NaCeSe4 [P4/nbm] was studied in HSE06, where its calculated band gap equals 1.4 eV.

Ru2SnTa [I4/mmm, no. 139] was studied in r2SCAN, where its site-averaged Ru spin moment (incl. induced contributions) equals 0.56 Bohr magnetons.

EuGeKSe4 [P21/m, no. 11] was studied in r2SCAN+rVV10, where its mean Bader atomic volume of potassium equals 21.5 Å3, its mean Bader atomic volume of europium equals 19.6 Å3, its mean Bader atomic volume of germanium equals 14.9 Å3 and its mean Bader atomic volume of selenium equals 35.2 Å3.

Within r2SCAN, Ba3InSi [C2/m, no. 12] is found to have a 5d-projected local density of states at the Fermi level per eV per barium atom of 0.43, a 5s-projected local density of states at the Fermi level per eV per indium atom of 0.028, a 5p-projected local density of states at the Fermi level per eV per indium atom of 0.80 and a 3p-projected local density of states at the Fermi level per eV per silicon atom of 0.21.

MoRhW [I4mm, no. 107] was studied in r2SCAN, where its mean Bader atomic volume of tungsten equals 15.4 Å3, its mean Bader atomic volume of molybdenum equals 14.5 Å3 and its mean Bader atomic volume of rhodium equals 15.3 Å3.

Within r2SCAN, Hf2Pd2AlSb [I-42d] is found to have an electron effective mass mn* (density of states) of 0.71 m_e, a NC (300 K) of 1.5e+19 per cm³, a CB1–CB2 separation of 0.00 eV, a mh* of 0.90 m_e, a hole DOS effective mass of 4.1 m_e and a Nv at 300 K of 2.1e+20 per cm³.

Within r2SCAN, Ag6F12Tl [R-3, no. 148] is found to have a B/G ratio of 5.33, a longitudinal acoustic velocity of 3.62 km/s, a S-wave velocity VS of 1.40 km/s, a Debye-averaged speed of sound of 1.59 km/s, a Debye temperature (ΘD) of 191 K and a κL,min of 0.58 W/m·K.

Mg3Cu5 [P4/mmm] was studied in r2SCAN, where its average volume per atom equals 14 Å³ per atom.